Computed values

compound, symmetry, system, method, remark, result, experiment
tetragonal V5RuGe2, "P-4m2, tetragonal", under uniaxial strain of -2.4% in the [100] direction, r2SCAN, -, electronic DOS in a window of about ±0.2 eV centered on the Fermi energy 0.517 states/eV per atom; ΔE vs. the undeformed cell 8.351 meV/atom; tension-positive uniaxial stress -8.608 GPa, -
tetragonal Sc2FeGa4Sn2, "I4/mmm, tetragonal", "+1.5% biaxial strain parallel to (001), zero out-of-plane strain", HSE06, doubtful, electronic DOS in a window of about ±0.2 eV centered on the Fermi energy 0.208 states/eV per atom, -
B2 CoFe, Pm-3m, -, WC, -, electronic DOS in a window of about ±0.2 eV centered on the Fermi energy 0.818 states/eV per atom; average vF 3.677 10⁵ m/s; spin polarization around the Fermi energy -61.60 %; maximum atom-resolved spin moment 2.736 μ_B, "ordered moment = 2.9 μB (for Fe, ordered alloy, neutron diffraction and magnetometer)"
hexagonal TaNbPd6, "P-6m2, hexagonal", -2% (11-20) biaxial strain, r²SCAN+SOC, -, electronic DOS in a window of about ±0.2 eV centered on the Fermi energy 0.515 states/eV per atom, -